First-principles data

1. Cd7ZnTe8 (space group F-43m), vacancy-mediated zinc self-diffusion, ion charge: 2, path: the easiest: HSE06 on a learned potential's paths migration barrier via the ion's own sites only 2.03 eV
2. luzonite-type InGa3P4 (space group P-43m), In migration by the vacancy mechanism, charge: 3, path: the easiest: HSE06 on a learned potential's paths migration barrier via the ion's own sites only 4.08 eV
3. Ga3AlP4 (space group I-42m), vacancy-mediated aluminum self-diffusion, ion charge: 3, path: the easiest: r²SCAN on a learned potential's paths migration barrier via the ion's own sites only 3.48 eV
4. In7AlAs8 (space group F-43m), vacancy-mediated aluminum self-diffusion, ion charge: 3, path: the easiest: r²SCAN+rVV10 on a learned potential's paths migration barrier via the ion's own sites only 4.03 eV